Q: What does PET-MAD-S 1.6 (machine-learned potential) give for Sn4Ge2Se3Te3 (P2/m)?
A: The bulk modulus is 45 GPa.

Q: What does SevenNet-0 (machine-learned potential) give for CdOsF6 (R-3)?
A: The bulk modulus is 15 GPa.

Task: estimate the PET-OMAD-S (machine-learned potential) result for Mg2Sn4CN (P-3m1).
Answer: bulk modulus 54 GPa

Q: What does PBEsol give for Au5Pt intermetallic (P-62m)?
A: The bulk modulus is 190 GPa.

Task: estimate the PET-OMat-S (machine-learned potential) result for Nb3MoAl2B2 (niobium molybdenum aluminum boride) (P3m1).
Answer: bulk modulus 156 GPa

Q: What does MACE-MPA-0 (machine-learned potential) give for VCo3 intermetallic (I4/mmm)?
A: The bulk modulus is 221 GPa.

Task: estimate the MACE-MPA-0 (machine-learned potential) result for Cr5Ru3 intermetallic (Cmmm).
Answer: bulk modulus 182 GPa

Q: What does r2SCAN give for NiAs-type MgS (P63/mmc)?
A: The bulk modulus is 81 GPa.
In experiments on MgS (Fm-3m), the bulk modulus is 78.9 GPa.